{"compound": "VCl4···HN(CH3)2 reactant complex on the gas-phase protonolysis pathway to V(N(CH3)2)Cl3 + HCl", "system": "doublet", "method": "ωB97X-D3(BJ)", "H-Cl distance (bond that the reaction forms) [Å]": 2.84, "H-Cl Mayer bond order (bond that the reaction forms)": 0.00}